- Ba$_{3}$FeSbO$_{7}$ (No. 63), double counting: following, bands: pbesol, kelvin: 600: PBEsol+DMFT at 600 K, paramagnetic gap of the paramagnet by DMFT 3.07 eV, paramagnet's largest lasting local moment along one axis by DMFT 4.71 μB, largest instantaneous local moment along one axis by DMFT 4.74 μB
- olivine FePO4 (Pnma), double counting: following, bands: pbesol, kelvin: 600: PBEsol+DMFT at 600 K, paramagnetic gap of the paramagnet by DMFT 4.9 eV, paramagnet's largest lasting local moment along one axis by DMFT 4.74 μB, largest instantaneous local moment along one axis by DMFT 4.77 μB
- Ba3CaRu2O9 (P63/mmc), double counting: following, bands: pbesol, kelvin: 600: PBEsol+DMFT at 600 K, paramagnetic gap of the paramagnet by DMFT 0.39 eV, paramagnet's largest lasting local moment along one axis by DMFT 2.18 μB, largest instantaneous local moment along one axis by DMFT 2.54 μB
- SrMn2F6 (Pnma), double counting: following, bands: pbesol, kelvin: 600: PBEsol+DMFT at 600 K, paramagnetic gap of the paramagnet by DMFT 6.08 eV, paramagnet's largest lasting local moment along one axis by DMFT 4.92 μB, largest instantaneous local moment along one axis by DMFT 4.93 μB
- Fe$_{5}$(PO$_{4}$)$_{4}$ (No. 2), double counting: following, bands: pbesol, kelvin: 600: PBEsol+DMFT at 600 K, paramagnetic (remark: probably too wide) gap of the paramagnet by DMFT 4.6 eV